polar orthorhombic Hf$_{0.5}$Zr$_{0.5}$O$_2$ (space group 29) with a cation-site Ti fraction of 12.5%, (001) film under +2% biaxial strain, one quasirandom Hf$_{14}$Zr$_{14}$Ti$_4$O$_{64}$ supercell, lowest of the unconstrained polarization-reversal paths found, 32 f.u. reversed
functional: HSE06 on r2SCAN+rVV10 geometries
calculated band gap (at the transition state): 4.68 eV